{"formula": "4H-CSi", "case": "interstitial Ni atom (Ni_i), 4H polytype, charge +1, 1 unpaired electron", "xc": "DFT-r2SCAN", "remark": "rough, as its electronic state depends on the k-points", "Ni–C distance to the 2 nearest C neighbors [Å]": 1.94, "Ni–C stretching force constant for the 2 nearest C neighbors [eV/Å²]": 10.2, "Ni–C distance (3rd nearest C atom) [Å]": 1.94, "spring constant for stretching between nickel and the 3rd closest carbon atom [eV/Å²]": 11.8, "distance between Ni and its 4th closest C neighbour [Å]": 2.06, "bond-stretching force constant k between Ni and its 4th closest C atom [eV/Å²]": 6.4}